First-principles data

According to DD-PBE0 on HSE06 geometries, a substitutional In impurity at the Zr site in m-zirconium oxide (charge 0, spin 1/2, about C1 symmetry, nucleus: Zr with 7 O at 2.09 to 2.20 Å, 2.09 Å from the atom with the most spin) (remark: a lower, rearranged state exists; the isotropic part is numerically unsure by about 3 MHz; the isotropic part lacks core polarization) has an a_iso(⁹¹Zr) of 11.8 MHz.
According to DD-PBE0 on HSE06 geometries, a pair made of a substitutional Ga impurity at the Hf site and a substitutional Sc impurity at the Hf site in HfZrO4 (hafnium zirconate) (space group Pc, no. 7) (polar orthorhombic phase, Hf and Zr in alternate (001) planes, charge -1, spin 1/2, about C1 symmetry, nucleus: Zr with 7 O at 2.02 to 2.34 Å, 2.34 Å from the atom with the most spin) (remark: this charge is never the stable one; the isotropic part is numerically unsure by about 3 MHz; the isotropic part lacks core polarization) has an a_iso(⁹¹Zr) of 5.57 MHz.